Computed values

rev-vdW-DF2 predicts that the band of the bend of OH bonded to two Hf (the highest in wavenumber of 4 such; one mode per cell) at the reacting site after the step O-HfCl3* + H2O → O-HfCl2(OH)* + HCl (earlier: HfCl4 binds at O-H and loses Cl as HCl) on hydroxylated monoclinic HfO₂(-111) with terminal and bridging OH densities of 2.3 and 2.3 nm⁻² respectively (slab model with a cell area of 1.3 nm²) (remark: such values missed their lab check in r2SCAN+rVV10; the product may have lower forms) has a wave number (harmonic) of 802 cm-1.
GGA-PBEsol predicts that the band of the symmetric C-H stretch of CH3 bonded to two Al (one mode per cell) at the reacting site after the step O-SiMe3* + Al2Me6 → O-Al2Me5* + SiMe4 (earlier: SiMe3(NMe2) binds at O-H and loses NMe2 as HNMe2) on α-cristobalite SiO2(101) with 4.9 single silanols per nm² (1.6 nm² cell) (remark: such values missed their lab check in r2SCAN+rVV10; the product may have lower forms) has a wave number (harmonic) of 2908 cm-1.
rev-vdW-DF2 gives the band of the bend of OH bonded to Ga and In (the 3rd highest in wavenumber of 3 such; 2 modes per cell) at the reacting site before the step O-H* + AlMe3 → O-AlMe2* + CH4 on a-InGaZnO₄ with 6.9 surface OH sites per nm² (slab model with a cell area of 1.2 nm²) (remark: such values missed their lab check in r2SCAN+rVV10; one small patch, and a learned potential made the glass) a harmonic freq. (intensity-weighted avg.) of 797 cm-1.
r2SCAN+rVV10 predicts that the band of the antisymmetric Si-C stretch of CH3 bonded to Si (mixed with the rock of CH3 bonded to Si; 2 modes per cell) at the reacting site after the step Ge-H* + SiMe3(NMe2) → Ge-SiMe3* + HNMe2 on Ge(111), with one H on each top Ge atom (1.2 nm² cell) (remark: the product may have lower forms) has a harmonic freq. (intensity-weighted avg.) of 695 cm-1 and a vibrational wavenumber in the harmonic approximation with hydrogen exchanged for deuterium of 544 cm-1.
GGA-PBEsol predicts that the band of the rock of CH3 bonded to N (the 2nd highest in wavenumber of 3 such; 3 modes per cell) at the reacting site after the step N-H* + Hf(NMe2)4 → N-Hf(NMe2)3* + HNMe2 on AlN(10-10), with one NH2 on each top Al and one H on each top N (0.9 nm² cell) (remark: the product may have lower forms) has a harmonic freq. (intensity-weighted avg.) of 1122 cm-1.
r2SCAN+rVV10 gives the band of the antisymmetric N-H stretch of NH2 bonded to Hf (one mode per cell) at the reacting site before the step N-HfCl2(NH2)* + NH3 → N-HfCl(NH2)2* + HCl (earlier: HfCl4 binds at N-H and loses Cl as HCl, then NH3 replaces the grafted group's Cl with NH2, releasing HCl) on (0001) surface of β-Si₃N₄ bearing 6.0 NH₂ and 6.0 NH per square nanometer (slab model with a cell area of 1.5 nm²) (remark: such values missed their lab check in r2SCAN+rVV10) a wave number (harmonic) of 3523 cm-1, a fundamental frequency in the Morse oscillator model of 3364 cm-1 and a vibrational wavenumber in the harmonic approximation with hydrogen exchanged for deuterium of 2592 cm-1.
rev-vdW-DF2 gives the band of the Ga-N stretch of N bonded to three Ga and Hf (mixed with the symmetric Hf-N stretch of N bonded to three Ga and Hf; the higher in wavenumber of 2 such; one mode per cell) at the reacting site after the step HfCl4 → HfCl3* + Cl* on GaN(10-10), clean surface (slab model with a cell area of 1.0 nm²) (remark: the product may have lower forms) a wave number (harmonic) of 504 cm-1.
HSE06 at r2SCAN's lattice gives N on O's site next to a vacancy of Al in rhombohedral LaAlO3 (R-3c) (charge +1, C1 symmetry, local vibrational mode: the highest of 2, mainly a stretch of O-N) (remark: its lab check passed, but had no case like this) a wave number within the harmonic approximation of 1181 cm-1.
r2SCAN+rVV10 predicts that the band of the rock of CH3 bonded to N (the 2nd highest in wavenumber of 3 such; one mode per cell) at the reacting site after the step SiMe3* → SiMe2* + Me* (earlier: SiMe3(NMe2) dissociates at its bond to NMe2) on adsorbate-free Ru(0001) (slab model with a cell area of 1.0 nm²) (remark: such values missed their lab check in r2SCAN+rVV10; the product may have lower forms) has a wave number (harmonic) of 1113 cm-1 and a vibrational wavenumber in the harmonic approximation with hydrogen exchanged for deuterium of 911 cm-1.
PBEsol at r2SCAN's lattice predicts that C(Al)–F(O) in alpha-aluminum oxide (#167) (charge +3, C1 symmetry, local vibrational mode: the 2nd highest of 3) (remark: its lab check passed, but had no case like this) has a wave number within the harmonic approximation of 1380 cm-1.
rev-vdW-DF2 predicts that the band of the N-H stretch of NH bonded to two Mo and N (one mode per cell) at the reacting site after the step N2H4 → NHNH2* + H* (N2H4 dissociates at a bond to H) on (2×1)-O on Mo(110), 0.5 ML, threefold hollow adsorption (slab model with a cell area of 1.1 nm²) (remark: such values missed their lab check in r2SCAN+rVV10; the product may have lower forms) has a wave number (harmonic) of 3270 cm-1.
r²SCAN predicts that B(C)–B(Si) in β-silicon carbide (3C polytype, charge +1, C3v symmetry, local vibrational mode: the highest of 2, degenerate, in a phonon gap) (remark: its lab check passed, but had no case like this; a nearby empty level may soften the modes too much; may depend on the cell's size and k-points) has a wave number within the harmonic approximation of 682 cm-1 and a harmonic frequency with both ¹¹B atoms of the defect replaced by ¹⁰B of 688 cm-1.
rev-vdW-DF2 gives the band of the antisymmetric B-H stretch of BH2 bonded to two Ge (one mode per cell) at the reacting site after the step B2H6(g) → BH3* + BH3(g) (at two bonded surface atoms (bare Ge and bare Ge)) on H/Si(110) (H-capped everywhere but the reacting site) (slab model with a cell area of 1.3 nm²) (remark: the product may have lower forms) a wave number (harmonic) of 2597 cm-1.
r2SCAN+rVV10 gives a gain peak (mostly the symmetric C-H stretch of CH3 bonded to N) in the infrared difference spectrum (after less before, reacting groups only, field normal to the surface, 20 cm-1 line width) of the step Ti(NMe2)4 → Ti(NMe2)3* + NMe2* on adsorbate-free Ir(111) (slab model with a cell area of 1.0 nm²) (remark: such values missed their lab check in r2SCAN+rVV10; the product may have lower forms) a wave number (harmonic) of 2922 cm-1.
GGA-PBEsol gives the band of the antisymmetric Mo-F stretch of F bonded to Mo and Rh (the lower in wavenumber of 2 such; one mode per cell) at the reacting site after the step MoF6 → MoF5* + F* on adsorbate-free Rh(111) (slab model with a cell area of 1.0 nm²) (remark: such values missed their lab check in r2SCAN+rVV10; the product may have lower forms) a wave number (harmonic) of 394 cm-1.
rev-vdW-DF2 gives the band of the Si-O stretch of OH bonded to Si (mixed with the bend of OH bonded to Si; motion of the slab's own bonds; the higher in wavenumber of 2 such; 3 modes per cell) on Si₀.₅Ge₀.₅(100) with OH bonded to each dimer's Si and H bonded to its Ge, alternating from side to side along the dimer row (slab model with a cell area of 1.2 nm²) (remark: one random arrangement of the alloy) a harmonic freq. (intensity-weighted avg.) of 855 cm-1.
rev-vdW-DF2 gives the band of the bend of NH bonded to C and two Co (the 3rd highest in wavenumber of 3 such; one mode per cell) at the reacting site after the step aniline → NHPh* + H* (aniline dissociates at a bond to H) on adsorbate-free Co(0001) (slab model with a cell area of 0.8 nm²) (remark: such values missed their lab check in r2SCAN+rVV10; the product may have lower forms) a wave number (harmonic) of 636 cm-1.